DFT results

1. Rb<sub>6</sub>SBr<sub>4</sub> (space group R-3c), (01-12) surface: r2SCAN+rVV10 surface energy σ 0.22 J/m²